With ωB97M-V/C-PCM//B3LYP-D4, we obtain for acidic Ge–O hydrolysis (cluster: Ge(SiH<sub>3</sub>)<sub>3</sub>-OH, model for: SiGe, etchant: aq. H<sub>3</sub>O⁺) (3 extra explicit H2O, [etchant] = 1 M, associative pathway) (remark: this method missed its lab check; a structure keeps a stray imaginary mode) a Gibbs energy of the intermediate relative to the separated reactants (adduct, 25 °C) of 15.0 kJ/mol.
With r²SCAN-D4/SMD//B3LYP-D4, we obtain for Ge–Si bond oxidation by peracetic acid in water (Ge(GeH<sub>3</sub>)(SiH<sub>3</sub>)(OH)–SiH<sub>3</sub> cluster model of SiGe) (1 M etchant, +3 explicit H2O, multi-step oxidation) (remark: this method missed its lab check) a Gibbs energy of the intermediate relative to the separated reactants (with the bond whole, 25 °C) of 46.0 kJ/mol and a Gibbs energy of the second transition state relative to the separated reactants (Ge-O forms, Ge-Si breaks and O-O breaks, 25 °C) of 34.3 kJ/mol.
With r²SCAN-D4/SMD//B3LYP-D4, we obtain for acidic Ga–P hydrolysis (cluster: Ga(OH)<sub>2</sub>(H<sub>2</sub>O)-PH<sub>2</sub>, model for: GaP, etchant: aq. H<sub>3</sub>O⁺) (1 M etchant, +4 explicit H2O, hydrolytic cleavage) (remark: this method missed its lab check; includes the metal's uptake of water; the metal may hold too few waters) a Gibbs energy of the intermediate relative to the separated reactants (with the bond whole and no new group other than water on the metal, 25 °C) of -13.4 kJ/mol.